rev-vdW-DF2 run on HF adsorbed on bare W(110), coverage 0.88 per nm², intact (remark: at best metastable, as a reacted form is lower in r2SCAN+rVV10) finished: shortest F_ads–W_surf bond distance = 2.44 angstrom
a collision-limit estimate on ωB97M-V//PBE0-D3(BJ) run on gas-phase reaction SiH3I → SiH2I + H (remark: not checked against measurements) finished: log₁₀ of the upper-bound high-pressure-limit rate coefficient in s⁻¹ at 200 °C = -24.4, log₁₀ of the upper-bound high-pressure-limit rate coefficient in s⁻¹ at 300 °C = -17.2, log₁₀ of the upper-bound high-pressure-limit rate coefficient in s⁻¹ at 400 °C = -12.0
harmonic transition-state theory on RPBE//rev-vdW-DF2 run on dissociation of adsorbed CH2NH into CHNH* and H* on Si-terminated Mo3Si(110) finished: log₁₀ of the forward rate constant k_f (s⁻¹) at 200 °C = 5.3, log₁₀ of the forward rate constant k_f (s⁻¹) at 300 °C = 6.7, log₁₀ of the forward rate constant k_f (s⁻¹) at 400 °C = 7.7, log10 of the site-normalized backward rate constant in s⁻¹ at unit coverages, 300 °C = 11.0, log10 of the reactive sticking probability at 300 °C = -3.6
PBE0-D3(BJ)//ωB97X-D3(BJ) run on gas-phase DEA reaction SiH2Cl2 + e⁻ → SiH2Cl + Cl⁻ (remark: not checked against measurements) finished: thermochemical threshold at 0 K = 1.10 eV
r2SCAN meta-GGA run on amorphous In-Ga-Zn oxide (In:Ga:Zn = 3:1:1), O atom (bonded to 3 In and 1 Ga; 2.86 Å from the defect) at an O vacancy holding one H (charge +1; as H on metal; the missing O was bonded to 3 In; nearest metals In at 2.1 Å, In at 2.1 Å, In at 2.1 Å, Ga at 3.5 Å and In at 3.8 Å) (remark: such values missed their lab check; a learned potential made the glass) finished: nuclear quadrupole coupling constant C_Q of ¹⁷O = -2.99 MHz, asymmetry η_Q of the quadrupole coupling tensor = 0.39
rev-vdW-DF2 run on clean (111) facet of Cu2O, ordered monolayer of the phosphonic acid C4H11O3P (R-PO(OH)2 → RPO3H* + H*, R = butyl, H* on a surface anion) (remark: not checked against measurements; a non-stoichiometric surface may be more stable; a small difference, which magnifies errors; at one density or more, not every molecule is bonded to the surface; at one density or more, protons moved, so the layer isn't quite the equation's product; at one density or more, includes a rearrangement of the surface) finished: ΔE_rxn per additional molecule for a coverage change from 3.23 to 4.84 nm⁻² (exothermic if negative) = -1.7 eV
r²SCAN-D4//ωB97X-D3(BJ) run on gaseous Ta(NEtMe)2, name: bis(ethylmethylamido)tantalum (remark: not checked against measurements; a ground state's spin is unsure) finished: adiabatic ionisation potential (AIP) for forming the rearranged cation = 5.33 eV, AEA = 0.03 eV, first VDE of the corresponding monoanion = 0.16 eV
r²SCAN with HSE06 band edges + a hydrogenic model with r²SCAN's band mass run on anosovite-type tantalum(V) nitride, nitrogen-site hydrogen, Wyckoff position 8f, coordinated by 3 Ta at 2.01 Å on average, μ_H − μ_H(element) = -0.71 eV and μ_N − μ_N(element) = -1.02 eV (remark: not checked against measurements) finished: formation energy at the VBM for charge state +1 = 0.22 eV, formation energy at the VBM for charge state 0 = 2.49 eV
HSE06//r²SCAN+rVV10 run on hydroxylated β-Ga2O3(010), with 5.8 terminal OH and 5.8 bridging OH per nm², after replacing 2.9 OH per nm² by Cl, 1.37 nm² cell finished: shift of the vacuum level from the unmodified surface, relative to the potential deep in the slab = 0.95 eV
r2SCAN meta-GGA run on substitutional Na on the Ta site in amorphous TaN, mean across local environments, one per site (remark: not checked against measurements; a learned potential made the glass) finished: substitutional defect formation energy (bulk Na and bulk Ta reservoirs) = 1.35 eV
r²SCAN ΔSCF on HSE06 geometries run on monoclinic HfO2(001) on amorphous SiO2, Hf atom (bonded to 5 O at 1.89 to 2.20 Å; 1.3 Å into the monoclinic HfO2 from the interface) in a stack (remark: atoms' shifts narrowly missed their lab check; one small model of the interface; the frozen core made Hf's shifts 21% too large in test molecules) finished: ΔBE of Hf 4f (reference: mean line inside monoclinic HfO2) = 0.00 eV
PBE0-D3(BJ)//ωB97X-D3(BJ) run on gas-phase dissociative ionization e⁻ + TiCp(NH2)3 → TiCp(NH2)2 + NH2⁺ + 2 e⁻ (remark: not checked against measurements) finished: thermochemical threshold at 0 K = 14.14 eV